Fr2CaH4 (space group I4/mmm) | DFT (r2SCAN) | volume: 24 Å³ per atom
copper dialuminide (space group Cmmm) | DFT-LDA | calculated band gap: 0.0 eV [experiment: CuAl2 (CuAl2 type, I4/mcm): band gap 0 eV (a metal, no gap)]
WHfS3Se (space group P3m1) | rVV10 | elastic constant C33: 51.36 GPa | elastic constant C44: 14.97 GPa | Poisson's ratio (Hill average): 0.217
TiAuZnIn (space group F-43m) | DFT-LDA | volume: 17 Å³ per atom
Ba2Al2O5 (space group I-42m) | PBEsol+D3(BJ) (remark: doubtful: it includes the strain energy of another functional's geometry) | formation energy: -3.0 eV per atom
SrCaNi2Ag2Si4 (space group C222) | DFT (PBEsol) | longitudinal speed of sound in a polycrystal: 5.452 km/s | transverse speed of sound in a polycrystal: 2.935 km/s | elastic Debye temperature: 377.7 K
Ag2AlBS4 (space group I-4) | DFT (PBEsol) | formation energy: -0.5 eV per atom
ScY2N3 (space group Immm) | hybrid DFT (HSE06) | calculated smallest direct gap: 1.570 eV | hole mass (harmonic mean over directions): 0.360 m_e
TaW2ReP4 (space group C2) | HSE12s | calculated band gap: 0.0 eV
pyrite-type GeN2 | PET-OMAD-S (machine-learned potential) | volume: 9 Å³ per atom
Nb2Se3 (space group P21/m) | DFT (PBEsol) | density of states within about 0.2 eV of the Fermi level: 0.416 states/eV per atom | shear modulus (Hill average): 52.37 GPa | Young's modulus (Hill average): 131.4 GPa | Poisson's ratio (Hill average): 0.254 | longitudinal speed of sound in a polycrystal: 4.699 km/s | transverse speed of sound in a polycrystal: 2.697 km/s
WPt5 (space group P-62m), at 6 GPa | DFT (PBEsol) | lowest optical phonon at the zone centre (negative if imaginary): 84.33 cm⁻¹
Zr2Rh3Si (space group R-3m) | DFT (r2SCAN) | density of states within about 0.2 eV of the Fermi level: 0.543 states/eV per atom | Drude plasma energy (mean over directions): 4.596 eV | Drude plasma energy (in the basal plane): 3.692 eV | Drude plasma energy (along c): 6.008 eV | resistivity times mean free path, ρλ (mean over directions): 11.91 10⁻¹⁶ Ω m² | resistivity times mean free path, ρλ (in the basal plane): 16.76 10⁻¹⁶ Ω m²
Sr2CdAgIn2 (space group Cm) | DFT (PBEsol) | volume: 27 Å³ per atom
Al4BAs5 (space group R3m) | hybrid DFT (HSE06) | mean electron effective mass: 0.14 electron masses
thallium hafnium bromide (space group C2/m) | PET-MAD-S 1.6 (machine-learned potential) | formation energy: -1.5 eV per atom
GaAlB2N4 (space group R3m) | DFT (r2SCAN) | mean electron effective mass: 0.41 electron masses
Mg5STe4 (space group I-4m2) | PET-OMAD-S (machine-learned potential) | volume: 31 Å³ per atom
Ti3Mo2Cu (space group P4/mmm) | PET-OMat-S (machine-learned potential) | elastic constant C11: 200.3 GPa | elastic constant C12: 132.3 GPa | elastic constant C13: 103.8 GPa | elastic constant C33: 209.8 GPa | elastic constant C44: -0.13 GPa
ZrIr2Ga (space group I4/mmm) | MACE-MPA-0 (machine-learned potential) | elastic constant C44: 79.85 GPa | Poisson's ratio (Hill average): 0.346 | longitudinal speed of sound in a polycrystal: 4.771 km/s | transverse speed of sound in a polycrystal: 2.317 km/s | elastic Debye temperature: 307.4 K
NbRuIr (space group P63/mmc) | DFT (PBEsol) | formation energy: -0.3 eV per atom
tantalum monohydride (space group Cccm) | DFT-LDA | volume: 10 Å³ per atom
Ca2ZrO4 (space group Pbam) | DFT (PBEsol) | volume: 13 Å³ per atom
InGaSSe2 (space group Cc), -1.5% biaxial strain in the (010) plane | DFT (r2SCAN) (remark: without LO-TO splitting) | highest zone-center phonon frequency: 382 cm⁻¹